DFT results

r²SCAN+rVV10 gives the band of the symmetric Hf-O stretch of O bonded to C and Hf (one mode per cell) at the reacting site after the step O-Hf(OMe)3* → O-HfH(OMe)2* + H2C=O (earlier: Hf(OMe)4 monomer binds at O-H and loses OMe as MeOH) on (101) surface of α-cristobalite SiO2 with 4.9 Q³ silanols/nm² (1.6 nm² cell) (remark: the product may have lower forms) a mean bond length ⟨r⟩ of the stretching bonds of 1.972 Å and a longitudinal Cartesian force constant between the bonded atoms of 17.0 eV/Å².